compound; space group; case; theory; remark; result
Sr2PdGa3; P-6m2, hexagonal; -; r²SCAN; -; cell volume per atom 25.2 Å³/atom
MgCd2Te3; Cc; -; HSEsol; without LO-TO splitting; ω_max(Γ) 258 cm-1
YTa3O9; P21/m, monoclinic; temperature: 300; r²SCAN; -; "lattice contribution to the thermal conductivity at room temperature, maximized over direction (Boltzmann equation, r2SCAN functional) 8.78 W m-1 K-1; average lattice thermal conductivity κL at room temperature without isotope scattering (Boltzmann transport equation, r2SCAN) 7.26 W m-1 K-1; proportion of heat-carrying phonon scattering due to four-phonon interactions in an r2SCAN BTE calculation at room temperature 4.0 %; κ-weighted median phonon MFP (r2SCAN, BTE, 300 K) 34.2 nm; r2SCAN phonon thermal conductivity in the a direction at room temperature from Boltzmann transport theory 6.69 W m-1 K-1; κph(300 K) parallel to b from the Peierls–Boltzmann equation at the r²SCAN level 8.78 W m-1 K-1"
YZr2Sn; Fm-3m, cubic; -; r2SCAN, for the best-conducting or the mean polarisation; above a zero of ε1 at 0.48 eV that is too damped to count; first plasmon energy Ep (best-conducting or mean polarisation) 14.98 eV
Zr3SnO8; P-43m, cubic; (211) surface plane; r2SCAN+rVV10; -; surface energy γ 1.63 J m-2
Mn3Ga4; C2/m, monoclinic; -; r²SCAN; the magnetic order is undecided; magnetic moment 0.00 Bohr magnetons per atom
Ga2SbP; I-42d; -; HSE; -; "a-axis lattice thermal conductivity at room temperature (BTE, HSE06) 28.71 W m-1 K-1; κph,b (300 K, HSE06 BTE) 28.71 W m-1 K-1; BTE-predicted c-direction phonon thermal conductivity κph at room temperature in HSE06 25.78 W m-1 K-1; Λ at κ_cum/κL = 0.5 (HSE06 phonon BTE, 300 K) 306.0 nm; orientation-averaged phonon thermal conductivity at room temperature excluding phonon-isotope scattering (BTE with the HSE06 hybrid functional) 28.84 W m-1 K-1; four-phonon contribution to the total scattering rate of heat-carrying phonons at room temperature (HSE06) 12.9 %"
Hf3GeN; Cmcm; -; r²SCAN; -; bulk modulus B 181 GPa
TiTeS; P3m1, trigonal; -; r2SCAN+rVV10; -; "ωp,mid/ωp,max (principal values) 1; α_sol (flat surface) 55 %; visible light transmission (VLT) at 10 nm film thickness 38 %; LSPR quality factor −ε′/ε″ (λ = 633 nm) 0.00; reflectivity at 633 nm 37 %; polarised reflectance contrast ΔR at 633 nm 3 points"
DyMoO4Br; P-1, triclinic; -; r²SCAN; 4f moments left out; magnetic moment 0.00 Bohr magnetons per atom
Sn(SeO3)2 (stannic selenite); P21/c, monoclinic; -; r²SCAN; -; cell volume per atom 16.7 Å³/atom
rock-salt calcium polonide; -; -; r2SCAN+rVV10; -; bulk modulus B 37 GPa
Y2OS2; P21/c, monoclinic; (10-2) surface plane; r²SCAN; -; surface energy γ 0.79 J m-2
wurtsalt ZnZrN2; P3m1, trigonal; -; rev-vdW-DF2; -; "D_calc 6.22 g/cm³; signed distance to the hull of all other phases (positive above) -36 meV atom⁻¹"
V6AlGe; Pm-3, cubic; (312) surface plane; r²SCAN; -; surface energy γ 2.36 J m-2
LiZn2InS4; I-42m, tetragonal; -; r2SCAN+rVV10; -; cell volume per atom 20.7 Å³/atom
Na2Y2O(BO3)2; P21/c, monoclinic; (100) surface plane; r²SCAN; -; IP 4.23 eV
TiV2N; P4/nmm, tetragonal; -; r²SCAN; -; "maximum local magnetic moment 0.92 Bohr magnetons; saturation magnetisation μ_0M_s 0.00 T; modulus of the electron spin polarization P(EF) 0.00 %; E(lowest non-FM order) − E(FM) -34 meV per magnetic atom"
CuHgInTe3; Cm, monoclinic; -; Boltzmann equation in r2SCAN; -; "relative coherence contribution to the lattice thermal conductivity at room temperature (BTE, r2SCAN) 3.83 %; mean phonon Γ/ω at room temperature (r2SCAN BTE) 3.41 %"
Cu2InAlO4; P-3m1, trigonal; -; strained cells' levels (r2SCAN, without spin-orbit coupling); -; valence-band deformation potential 1.9 eV
K3GaO3; C2/m, monoclinic; (11-1) surface plane; r²SCAN; -; surface energy γ 0.38 J m-2
PtSiSb; Pbca, orthorhombic; -; HSE06+D3; -; ω_max(Γ) in HSE06 without LO-TO splitting 469 cm-1
BiInS3; Pnma, orthorhombic; temperature: 600, bands: hse06, carriers: electrons, doping: 19; strained cells' stresses (r2SCAN+rVV10); -; longitudinal elastic modulus (AMSET input) 71 GPa
K2Cd(CO3)2; R-3m, rhombohedral; -; HSE; -; calculated band-gap energy 4.56 eV